| formula | space group | system | theory | remark | result |
|---|---|---|---|---|---|
| tetragonal MgTi₂Rh₃ | P4/mmm, No. 123 | neutral Rh monovacancy (next to 4 Mg, 6 Rh and 4 Ti), 24-atom cell, from the pure elements | SG4 | - | ΔEf 2.39 eV |
| orthorhombic CoPt₅Ni₆ | Immm, No. 71 | - | DFT (PBEsol) | - | net magnetic moment μ 0.61 Bohr magnetons per atom |
| monoclinic MgBeSe₂ | Cm, No. 8 | - | AM05 | - | calculated width of the largest electronic gap close to EF 2.792 eV; calculated energy of the lowest unoccupied state relative to the highest occupied state 2.792 eV |
| tetragonal Y₃ScAg₂ | P4/mmm, No. 123 | (110) facet, 5.0 Å film | hybrid DFT (HSE06) | doubtful: it includes the strain energy of another functional's geometry | surface energy per unit area 0.94 J/m^2 |
| orthorhombic Ca₂CdBi₂ | Cmc2₁, No. 36 | (100) facet, 7.1 Å film | HSE03+SOC | - | E_vac − E_CBM 3.72 eV |
| orthorhombic molybdenum borocarbide | Cmcm, No. 63 | N on the C site, 1 in 8 | hybrid DFT (HSE06) | - | DOS near EF (about ±0.4 eV) 0.304 states/eV per atom |
| orthorhombic PtCu₅Zn₆ | Immm, No. 71 | (001) facet, 11.5 Å film | hybrid DFT (HSE06) | doubtful: it includes the strain energy of another functional's geometry | surface energy per unit area 1.32 J/m^2 |
| orthorhombic Y₅Ni₂Bi | Fmmm, No. 69 | neutral Ni interstitial, 32-atom cell | DFT (r2SCAN) | - | maximum displacement of a host atom from its unrelaxed position 0.447 angstrom |
| orthorhombic RbAgO₂ | Cmcm, No. 63 | P on the O site, 1 in 16 | vdW-DF-C09 | - | net μ_spin per cell 1 μ_B; max. atomic spin moment ms 0.677 μ_B |
| Pb3SnSe2Te2 | R3m | - | DFT (PBEsol) | - | calculated width of the largest electronic gap close to EF 0.223 eV; calculated energy of the lowest unoccupied state relative to the highest occupied state 0.223 eV |
| tetragonal HfZr₆In | P4/mmm, No. 123 | - | HISS | - | DOS near EF (about ±0.4 eV) 0.877 states/eV per atom |
| trigonal Hf₂VC₃ | P-3m1, No. 164 | - | PBEsol+DMFT | - | maximum PM-phase persistent d-shell moment 0.214 μ_B; maximum instantaneous local moment of a d shell 1.740 μ_B |